RPBE//rev-vdW-DF2 run on molybdenum disilicide (MoSi2) [No. 139], (001) surface, outer planes as cut: Si/Mo/Si/Si at depths of 0.0/1.3/2.6/3.9 Å, axes: 3.2 × 3.2 × 7.9 Å (remark: not checked against measurements) finished: surface energy = 2.18 J/m2
ωB97M-V/C-PCM//B3LYP-D4 with no outer waters and a literature proton hydration energy run on aqueous acid–base equilibrium [MoOF3(OH)(H2O)] ⇌ H⁺ + [MoO2F3(H2O)]⁻ (remark: the same calculation in ωB97M-V/SMD missed its lab check) finished: pKa at 25 °C = -10.2
ωB97M-V//ωB97X-D3(BJ) run on gaseous Al(iBu), name: isobutylaluminium finished: change in the cation's energy on relaxing from the neutral's geometry = -0.17 eV
B3LYP-D4/C-PCM run on third transition state in the aqueous cleavage of the Ti-O bond of Ti(OH)2F-OTi(OH)3 (a cluster model of TiO2) by H2O2 (keeping its O-O bond), 3 further explicit waters, etchant at 1 mol/L, a path on which the metal first binds the new group; at this point: Ti-O forms and 2 H transfers finished: Ti-O distance (bond to the leaving group) = 1.764 Å, magnitude of the imaginary frequency = 381 cm-1, Ti-O distance (forming bond) = 1.988 Å, angle between the forming bond and the bond to the leaving group = 111 degrees
r²SCAN run on H at an interstitial site in amorphous In-Ga-Zn oxide (In:Ga:Zn = 2:2:1 at. ratio), realization no. 6 of the 168-atom cell (remark: a learned potential made the glass; not checked against measurements; the RPA puts such levels lower in energy) finished: transition level below conduction band (+1/-1, between each charge's most stable site, counting only the hydride at -1) = -0.96 eV, transition level below conduction band (+1/-1, between each charge's most stable site) = -0.70 eV
rev-vdW-DF2 run on the reaction Rh(CH2CHCH2)2(CH2CHCH)* → Rh(CH2CHCH2)2* + CH2CHCH* on Rh(211) (remark: this method puts whole depositions too far uphill) finished: reaction energy (each species adsorbed separately) = -0.47 eV
r²SCAN+rVV10 run on wurtzite Al0.67Sc0.33N with Zn on 2.08% of the cation sites and O on 2.08% of the anion sites, stress-free, one quasi-random Al31Sc16ZnN47O cell, single domain (remark: not checked against measurements) finished: piezoelectric constant e33 = 2.79 C/m², piezoelectric constant e31 = -0.77 C/m², piezoelectric constant e15 = -0.26 C/m², piezoelectric constant e31,f of a clamped film = -2.67 C/m²
PBE0-D3(BJ)/SMD//B3LYP-D4 run on aqueous-phase Si–C scission by HF in the SiF3-CH(SiH3)2 cluster model of SiC or SiCO, explicit solvation by 3 further H2O, 1 mol dm⁻³ etchant, by an associative mechanism (remark: this method missed its lab check; the change with temperature is unreliable) finished: log10 of the Eyring rate per bond in s⁻¹ (80 °C, 1 mol/L of etchant) = -10.6
harmonic transition-state theory on optB88-vdW//rev-vdW-DF2 run on reaction SiCl2N(C(CH3)(NCH3))(CH3)* → Me-amd* + SiCl2* on Sc/Si-terminated ScSi(010) (axes c < a < b), Me-amd: N,N'-dimethylacetamidinate (remark: the same calculation in rev-vdW-DF2 missed its lab check on barriers; the program warned about an electronic state; further bonds break past the saddle) finished: log10 of the forward rate constant in s⁻¹ (200 °C) = 11.0, log10 of the forward rate constant in s⁻¹ (300 °C) = 11.4, log10 of the forward rate constant in s⁻¹ (400 °C) = 11.6, log10 of the backward rate constant in s⁻¹ (300 °C, per site at unit coverages) = 1.5
rev-vdW-DF2 run on Cl substituting for Si at the coincidence interface of Si-terminated CoSi2(111) with two sheets of graphene, a single solute atom per 1.10 nm², 3:7 in-plane cell ratio, misoriented by 10.9°, graphene strained 0.1%/0.1% (remark: the same calculation in r2SCAN missed its lab check; an idealized interface, with no sites tried inside the graphene) finished: Rice-Wang change in the work of separation per solute atom (negative if embrittling) (solute on the CoSi2 fracture surface) = -0.12 eV
r²SCAN ΔSCF on HSE06 geometries run on o-HfO2(100) on a-Al2O3, Al atom (bonded to 5 O at 1.80 to 1.92 Å; 0.8 Å into the amorphous Al2O3 from the interface) in a stack (remark: atoms' shifts narrowly missed their lab check; one small model of the interface; the frozen core made Al's shifts 12% off in test molecules) finished: core-level Al 2p binding-energy shift (relative to the mean line inside the amorphous Al2O3) = -0.09 eV
r²SCAN run on ZnO (P63mc) at a doping level of 1.2×10²¹ cm⁻³ (2.78% substitution of O by Se), periodically doped with neutral impurities, r2SCAN cell parameters from before doping, excluding SOC (remark: not checked against measurements) finished: dopant scattering potential for electrons (rms matrix element times cell volume, between states 0.60 Å⁻¹ apart and 1.05 eV from the band edge) = 39 eV Å³
B2GP-PLYP-D3(BJ)//ωB97X-D3(BJ) run on gas-phase dissociative electron attachment e⁻ + Ti(NMe2)4 → Ti(NMe2)3⁻ + NMe2 (remark: not checked against measurements; a ground state's spin is unsure) finished: thermochemical threshold energy at 0 K = 3.68 eV
HSE06 on r²SCAN geometries run on amorphous In-Ga-Zn oxide (In:Ga:Zn = 1:1:2), O atom (bonded to 4 Zn at 1.92 to 2.09 Å), defect-free, quenched sample 2 (remark: such values missed their lab check; a learned potential made the glass) finished: quadrupole coupling C_Q of ¹⁷O = 2.48 MHz
ωB97M(2)//PBE0-D3(BJ) run on gas-phase reaction CH3CH2NHCH3 → CH3CH2NH + CH3 (remark: not checked against measurements) finished: reaction enthalpy at 298 K = 344.8 kJ/mol
r²SCAN run on Ag at the Σ7(321)[-111] symmetric tilt GB in fcc Cu, on Cu sites, solute coverage 1.05 atoms/nm² finished: shortest Ag-Cu distance = 2.58 Å, Bader charge of the Ag solute = -0.07 e, expansion normal to the boundary, relative to the clean one = 0.05 Å